{"formula": "6H-silicon carbide", "xc": "GFN1-xTB (tight binding)", "energy relative to the R3m structure [meV/atom]": -0.89}